Computed values

At the r2SCAN+rVV10 level, an F atom (bonded to Si of the surface) of reacted hexafluorobutadiene (split into C2F3 (on N and Si), C2F2 (on N and Si) and F (on Si)) on bare (0001) face of beta-Si$_3$N$_4$ (adsorbate coverage of 0.67 per nm²) (remark: the surface is metastable, as it has a lower form; other products may be lower) shows an adsorbate–substrate bond distance d(F–Si) of 1.57 angstrom and a vertical position with respect to the top non-H surface atom prior to adsorption of 1.1 angstrom.

At the RPBE at r2SCAN's lattice level, F on O's site next to a vacancy of N in Si2N2O (space group Cmc21) (charge -1, C1 symmetry) shows a F-Si bond distance at the defect site of 1.701 angstrom.